Relaxed structures from a DFT study of Ni on Si's site in GeSi3 (P-4m2)

They can include metastable forms and reference structures, such as a clean host or a free molecule. Learned potentials proposed many of the starting structures, and made any amorphous part.

A periodic cell (Ge12NiSi35, charge -4), relaxed in DD-RSH-CAM with forces of up to 0.12 eV/Å left:
48
Lattice="-3.8855 -7.7711 -5.4926 3.8855 -7.7711 5.4926 -7.7711 3.8855 5.4926" pbc="T T T"
Si -5.805 -5.835 -2.796
Si -1.919 -9.679 -2.679
Si -1.92 -7.668 -1.476
Si -1.904 -3.98 -1.456
Si -1.921 -11.649 -1.44
Si -5.804 -7.751 -1.41
Si -5.795 -3.919 -1.418
Ge -3.853 -11.67 0.023
Ge -0.023 -11.708 0.027
Ge -7.751 -7.755 0.015
Ge -3.821 -7.798 -0.014
Ge -0.036 -7.803 0.008
Ge -7.705 -3.854 0.036
Ge -3.816 -3.864 -0.002
Ge -0.017 -3.837 0.021
Si -3.903 -9.711 1.425
Si 0.009 -9.738 1.414
Si -7.759 -5.817 1.442
Si -3.861 -5.839 1.39
Si 0.023 -5.825 1.375
Si -3.856 -1.94 1.446
Si 0.052 -1.915 1.431
Si 0.047 -13.626 1.45
Si -7.772 -1.943 1.476
Ni -9.703 -1.928 2.632
Si -1.902 -5.826 2.735
Si 1.942 -5.825 2.744
Si -5.797 -1.921 2.734
Si 1.917 -9.756 2.807
Si -5.824 -9.716 2.792
Si -1.934 -9.73 2.753
Si -5.789 -5.838 2.767
Si -1.897 -1.929 2.761
Si 1.933 -7.785 4.044
Si -5.821 -11.661 4.138
Si -5.813 -7.773 4.129
Si -1.937 -7.761 4.073
Si -5.838 -3.873 4.085
Si -1.923 -3.886 4.09
Si -5.832 0.004 4.099
Ge -3.836 -7.8 5.535
Ge 0.008 -7.779 5.508
Ge 3.843 -7.749 5.501
Ge -3.881 -3.892 5.515
Si -3.92 -5.844 6.932
Si -0.025 -5.85 6.935
Si -3.878 -1.93 6.92
Si -1.962 -5.824 8.262

A periodic cell (Ge12NiSi35, charge -3, net moment 1 μB), relaxed in DD-RSH-CAM with forces of up to 0.17 eV/Å left:
48
Lattice="-3.8855 -7.7711 -5.4926 3.8855 -7.7711 5.4926 -7.7711 3.8855 5.4926" pbc="T T T"
Si -5.822 -5.837 -2.801
Si -1.934 -9.696 -2.69
Si -1.943 -7.712 -1.452
Si -1.933 -4.008 -1.493
Si -1.951 -11.66 -1.437
Si -5.805 -7.756 -1.406
Si -5.812 -3.921 -1.415
Ge -0.047 -11.704 0.017
Ge -7.765 -7.753 0.002
Ge -3.842 -7.808 0.003
Ge -0.049 -7.813 0.002
Ge -3.832 -3.866 -0.019
Ge -7.727 -3.839 0.028
Ge -0.054 -3.84 -0.01
Si 0.04 -13.609 1.449
Si -3.909 -9.725 1.433
Si 0.009 -9.744 1.412
Si -7.771 -5.81 1.419
Si -3.884 -5.83 1.379
Si 0.008 -5.82 1.351
Si -3.868 -1.953 1.436
Si 0.042 -1.926 1.415
Si -7.795 -1.926 1.469
Ni -9.711 -2.019 2.643
Si -1.924 -5.821 2.716
Si 1.924 -5.837 2.736
Si -5.821 -1.929 2.728
Si 1.914 -9.764 2.809
Si -5.839 -9.731 2.791
Si -1.941 -9.728 2.757
Si -5.815 -5.837 2.761
Si -1.909 -1.932 2.752
Si -5.835 -11.67 4.139
Si -5.831 -7.775 4.128
Si -1.939 -7.75 4.066
Si 1.934 -7.792 4.058
Si -5.851 -3.875 4.089
Si -1.942 -3.889 4.084
Si -5.85 -0.002 4.101
Ge -3.846 -7.802 5.514
Ge -0.001 -7.783 5.502
Ge 3.84 -7.743 5.512
Ge -3.898 -3.896 5.503
Ge 0.001 -3.895 5.505
Si -3.929 -5.844 6.915
Si -0.036 -5.841 6.918
Si -3.882 -1.939 6.901
Si -1.979 -5.824 8.257

A periodic cell (Ge12NiSi35, charge -2), relaxed in DD-RSH-CAM:
48
Lattice="-3.8855 -7.7711 -5.4926 3.8855 -7.7711 5.4926 -7.7711 3.8855 5.4926" pbc="T T T"
Si -5.826 -5.839 -2.809
Si -1.933 -9.55 -2.732
Si -1.952 -11.577 -1.448
Si -5.813 -7.745 -1.406
Si -1.892 -7.486 -1.428
Si -1.987 -4.161 -1.396
Si -5.806 -3.915 -1.441
Ge -0.015 -15.496 0.003
Ge -0.051 -11.684 -0.007
Ge -3.882 -11.648 -0.002
Ge -7.779 -7.76 0
Ge -0.007 -7.77 0.021
Ge -3.832 -7.745 -0.014
Ge -7.722 -3.868 -0.021
Ge -3.881 -3.873 0.022
Ge -0.044 -3.869 0.002
Si -3.889 -9.697 1.395
Si 0.004 -9.741 1.388
Si -7.768 -5.804 1.405
Si -3.907 -5.823 1.428
Si 0.021 -5.816 1.414
Si -3.863 -1.928 1.427
Si 0.023 -1.904 1.396
Si 0.051 -13.575 1.458
Si -7.818 -1.996 1.471
Ni -9.716 -1.926 2.639
Si -1.936 -9.722 2.735
Si -1.937 -5.822 2.746
Si -5.822 -1.936 2.711
Si 1.914 -9.88 2.776
Si -5.826 -9.716 2.754
Si -5.837 -5.835 2.781
Si 1.941 -5.822 2.762
Si -1.915 -1.926 2.754
Si -5.823 -11.664 4.099
Si -5.838 -7.784 4.117
Si -1.949 -7.774 4.075
Si 1.956 -7.837 4.063
Si -5.837 -3.866 4.085
Si -1.949 -3.882 4.091
Si -5.853 -0.009 4.084
Ge -3.87 -7.838 5.515
Ge 0.008 -7.776 5.482
Ge -3.902 -3.908 5.513
Si -3.921 -5.879 6.906
Si -0.025 -5.832 6.896
Si -3.889 -1.943 6.899
Si -1.971 -5.831 8.239

A periodic cell (Ge12NiSi35, net moment 2 μB), relaxed in DD-RSH-CAM with forces of up to 0.17 eV/Å left:
48
Lattice="-3.8855 -7.7711 -5.4926 3.8855 -7.7711 5.4926 -7.7711 3.8855 5.4926" pbc="T T T"
Si -5.832 -5.837 -2.814
Ni -1.943 -5.8 -2.624
Si -1.943 -11.655 -1.413
Si -5.826 -7.754 -1.422
Si -5.834 -3.907 -1.434
Si -1.941 -7.852 -1.325
Si -1.946 -3.761 -1.284
Ge -0.013 -11.686 -0.016
Ge -3.895 -7.789 0.006
Ge -7.753 -3.856 -0.016
Ge -3.913 -3.859 0.014
Si 0.037 -13.608 1.442
Si -0.009 -9.75 1.401
Si -3.903 -9.733 1.423
Si -7.76 -5.813 1.384
Si -3.887 -5.829 1.406
Si 0.007 -5.829 1.399
Si -7.809 -1.945 1.449
Si -3.875 -1.916 1.441
Si 0.019 -1.902 1.42
Si -1.945 -9.715 2.737
Si -9.693 -5.811 2.722
Si -5.831 -5.834 2.742
Si -1.936 -5.821 2.728
Si -5.832 -1.938 2.713
Si -1.919 -1.937 2.745
Si -5.837 -9.719 2.755
Si -5.828 -11.667 4.092
Si -5.826 -7.775 4.094
Si -1.946 -7.764 4.068
Si 1.941 -7.78 4.081
Si -5.831 -3.883 4.07
Si -1.945 -3.886 4.077
Si -5.833 0.004 4.071
Ge -3.869 -7.806 5.484
Ge -0.006 -7.779 5.476
Ge -7.76 -3.907 5.498
Ge -3.891 -3.888 5.477
Ge -0.004 -3.883 5.48
Ge -7.748 0.03 5.506
Ge -3.885 0.007 5.47
Si -3.898 -5.846 6.875
Si -0.029 -5.832 6.895
Si -3.878 -1.942 6.883
Si -5.836 -5.845 8.205
Si -1.969 -5.827 8.224
Si -5.821 -1.942 8.218
Ge -3.893 -3.872 10.965

A periodic cell (Ge12NiSi35, charge -1, net moment 3 μB), relaxed in DD-RSH-CAM with forces of up to 0.13 eV/Å left:
48
Lattice="-3.8855 -7.7711 -5.4926 3.8855 -7.7711 5.4926 -7.7711 3.8855 5.4926" pbc="T T T"
Si -5.824 -5.836 -2.809
Ni -1.943 -5.801 -2.627
Si -1.942 -11.66 -1.422
Si -5.821 -7.756 -1.42
Si -1.943 -7.837 -1.361
Si -5.83 -3.909 -1.432
Si -1.937 -3.771 -1.325
Ge -0.017 -11.687 -0.007
Ge -3.885 -7.802 0.011
Ge -0.003 -7.802 0.006
Ge -7.751 -3.855 -0.006
Ge -3.898 -3.858 0.01
Ge 0.013 -3.848 0.018
Si 0.041 -13.608 1.427
Si -3.908 -9.731 1.425
Si -0.001 -9.744 1.401
Si -7.767 -5.814 1.386
Si -3.882 -5.831 1.389
Si 0.008 -5.829 1.381
Si -7.807 -1.938 1.434
Si -3.877 -1.927 1.436
Si 0.028 -1.91 1.421
Si -1.944 -9.717 2.743
Si 1.932 -9.709 2.736
Si -9.695 -5.827 2.749
Si -5.827 -5.834 2.737
Si -1.931 -5.82 2.724
Si -5.836 -1.935 2.715
Si -1.918 -1.936 2.747
Si -5.841 -9.724 2.766
Si -5.834 -11.67 4.099
Si -5.827 -7.769 4.093
Si -1.943 -7.759 4.064
Si 1.94 -7.77 4.071
Si -5.837 -3.882 4.068
Si -1.943 -3.886 4.077
Si -5.838 0.001 4.073
Ge -3.865 -7.801 5.487
Ge -0.005 -7.778 5.484
Ge 3.868 -7.757 5.487
Ge -3.894 -3.89 5.482
Ge -0.001 -3.888 5.489
Ge -3.885 0.008 5.476
Si -3.904 -5.843 6.879
Si -0.026 -5.835 6.898
Si -3.881 -1.942 6.884
Si -1.97 -5.825 8.231
Si -5.828 -1.941 8.225

A periodic cell (Ge12NiSi35), relaxed in HSE06 with forces of up to 0.15 eV/Å left:
48
Lattice="-3.8855 -7.7711 -5.4926 3.8855 -7.7711 5.4926 -7.7711 3.8855 5.4926" pbc="T T T"
Ge -3.893 -7.721 -5.442
Si -5.976 -5.815 -2.718
Si -1.934 -7.625 -1.566
Si -1.958 -4.048 -1.562
Si -1.943 -11.652 -1.384
Si -5.838 -7.773 -1.414
Si -5.863 -3.859 -1.381
Ge -3.845 -7.738 -0.076
Ge -3.85 -3.92 -0.07
Ge -0.01 -11.685 0.046
Ge -7.753 -7.781 0.023
Ge -7.773 -3.834 0.088
Si -3.883 -9.689 1.37
Si -0.035 -9.701 1.374
Si -7.736 -5.832 1.416
Si -3.889 -5.835 1.386
Si -0.015 -5.839 1.385
Si -3.797 -1.961 1.354
Si 0.017 -1.955 1.352
Si -0.094 -13.583 1.607
Si -7.68 -1.941 1.626
Ni -9.718 -1.943 2.504
Si -1.96 -9.7 2.741
Si 1.907 -9.737 2.721
Si -9.701 -5.805 2.7
Si -1.953 -5.835 2.744
Si 1.93 -5.827 2.729
Si -1.897 -1.946 2.725
Si -5.807 -9.697 2.762
Si -5.806 -5.842 2.78
Si -5.67 -1.961 2.76
Si -5.822 -11.622 4.146
Si -1.965 -7.778 4.106
Si 1.934 -7.767 4.117
Si -5.795 -3.893 4.109
Si -1.944 -3.887 4.076
Si -5.798 -0.012 4.102
Si -5.819 -7.788 4.15
Ge -7.811 -3.864 5.414
Ge -7.813 -0.04 5.406
Ge -0.015 -7.764 5.497
Ge -3.866 -3.89 5.517
Ge -0.015 -3.876 5.488
Ge -3.881 -7.813 5.581
Si -3.9 -5.829 6.924
Si -0.088 -5.815 6.899
Si -3.875 -1.948 6.92
Si -1.983 -5.814 8.293

A periodic cell (Ge12NiSi35, charge -1, net moment 1 μB), relaxed in HSE06:
48
Lattice="-3.8855 -7.7711 -5.4926 3.8855 -7.7711 5.4926 -7.7711 3.8855 5.4926" pbc="T T T"
Si -5.906 -5.829 -2.757
Si -1.935 -7.551 -1.47
Si -1.951 -4.114 -1.481
Si -1.946 -11.616 -1.411
Si -5.83 -7.76 -1.401
Si -5.838 -3.887 -1.404
Ge -0.017 -15.503 0.021
Ge -0.031 -11.689 0.018
Ge -7.768 -7.762 0.018
Ge -3.852 -7.751 -0.027
Ge -0.028 -7.759 -0.025
Ge -3.855 -3.912 -0.033
Ge -0.031 -3.902 -0.041
Ge -7.749 -3.84 0.042
Si -3.889 -9.704 1.389
Si -0.016 -9.725 1.375
Si -7.754 -5.808 1.417
Si -3.899 -5.831 1.413
Si 0.009 -5.828 1.399
Si -3.83 -1.953 1.38
Si 0.016 -1.931 1.376
Si -0.042 -13.588 1.518
Si -7.739 -1.932 1.535
Ni -9.72 -1.95 2.561
Si 1.915 -9.815 2.738
Si -1.946 -9.715 2.736
Si -1.938 -5.824 2.743
Si 1.938 -5.826 2.747
Si -9.709 -5.73 2.733
Si -5.742 -1.947 2.731
Si -1.913 -1.936 2.739
Si -5.82 -9.708 2.762
Si -5.823 -5.833 2.785
Si -5.822 -11.643 4.128
Si -5.829 -7.784 4.134
Si -1.949 -7.773 4.08
Si 1.944 -7.809 4.088
Si -5.821 -3.874 4.102
Si -1.949 -3.882 4.086
Si -5.817 -0.01 4.093
Ge -3.862 -7.808 5.528
Ge -0.003 -7.774 5.485
Ge -3.887 -3.89 5.514
Ge -0.007 -3.881 5.489
Si -3.904 -5.847 6.908
Si -0.055 -5.828 6.896
Si -3.882 -1.94 6.909
Si -1.973 -5.822 8.265

A periodic cell (Ge12NiSi35, charge +1, net moment 1 μB), relaxed in DD-RSH-CAM with forces of up to 0.18 eV/Å left:
48
Lattice="-3.8855 -7.7711 -5.4926 3.8855 -7.7711 5.4926 -7.7711 3.8855 5.4926" pbc="T T T"
Si -5.887 -5.806 -2.792
Ni -1.943 -5.836 -2.578
Si -5.831 -7.754 -1.451
Si -1.941 -11.678 -1.401
Si -1.944 -7.96 -1.379
Si -5.858 -3.869 -1.417
Si -1.953 -3.715 -1.396
Ge 0 -15.488 0.002
Ge -3.897 -7.768 -0.04
Ge -3.898 -3.869 -0.038
Ge -7.773 -3.83 0.02
Si -3.906 -9.716 1.399
Si -0.025 -9.721 1.398
Si -7.733 -5.822 1.371
Si -3.877 -5.822 1.38
Si -0.012 -5.823 1.374
Si -3.848 -1.918 1.394
Si 0.013 -1.915 1.375
Si -0.003 -13.576 1.511
Si -7.769 -1.921 1.507
Si -5.834 -9.696 2.746
Si -1.964 -9.691 2.729
Si -9.687 -5.885 2.662
Si -5.814 -5.83 2.734
Si -1.943 -5.819 2.719
Si -5.777 -1.936 2.712
Si -1.91 -1.934 2.71
Si -5.827 -11.628 4.107
Si -5.818 -7.766 4.104
Si -1.96 -7.755 4.077
Si 1.935 -7.721 4.1
Si -5.805 -3.88 4.061
Si -1.94 -3.873 4.052
Si -5.814 0.01 4.064
Ge -7.765 -3.888 5.443
Ge -7.768 0.014 5.441
Ge -7.77 -7.785 5.491
Ge -3.881 -7.785 5.516
Ge -0.017 -7.754 5.474
Ge -3.87 -3.875 5.465
Ge -0.012 -3.872 5.465
Ge -3.87 0.008 5.456
Si -3.887 -5.81 6.882
Si -0.057 -5.809 6.893
Si -3.872 -1.932 6.874
Si -1.974 -5.801 8.247
Si -5.839 -5.748 8.179
Si -5.825 -1.93 8.186

A periodic cell (Ge12NiSi35), relaxed in DD-RSH-CAM:
48
Lattice="-3.8855 -7.7711 -5.4926 3.8855 -7.7711 5.4926 -7.7711 3.8855 5.4926" pbc="T T T"
Si -5.963 -5.827 -2.743
Si -1.95 -11.661 -1.418
Si -5.83 -7.77 -1.418
Si -1.939 -7.772 -1.438
Si -5.846 -3.88 -1.41
Si -1.943 -3.904 -1.438
Ge -0.034 -11.672 0.011
Ge -7.751 -7.769 0.017
Ge -3.873 -7.771 -0.027
Ge -0.019 -7.78 -0.028
Ge -7.756 -3.853 0.045
Ge -3.876 -3.897 -0.025
Si -3.901 -9.712 1.405
Si -0.025 -9.725 1.398
Si -7.727 -5.825 1.416
Si -3.89 -5.837 1.394
Si -0.014 -5.833 1.379
Si -3.8 -1.946 1.393
Si 0.037 -1.931 1.384
Si -0.17 -13.601 1.457
Si -7.602 -1.931 1.49
Ni -9.725 -1.946 2.536
Si -1.961 -9.7 2.745
Si 1.912 -9.72 2.735
Si -9.686 -5.827 2.72
Si -1.944 -5.823 2.731
Si -1.883 -1.947 2.738
Si -5.827 -9.704 2.772
Si -5.804 -5.835 2.782
Si -5.686 -1.949 2.77
Si -5.83 -11.635 4.13
Si -5.825 -7.782 4.136
Si -1.95 -7.758 4.082
Si 1.92 -7.765 4.078
Si -5.807 -3.888 4.108
Si -1.941 -3.889 4.078
Si -5.806 -0.004 4.105
Ge -3.864 -7.784 5.537
Ge -0.012 -7.768 5.498
Ge 3.851 -7.75 5.496
Ge -3.871 -3.888 5.514
Ge -0.006 -3.877 5.488
Ge -7.783 0 5.462
Si -3.902 -5.827 6.921
Si -0.094 -5.819 6.899
Si -3.88 -1.941 6.913
Si -5.846 -1.942 8.211
Si -1.987 -5.819 8.284
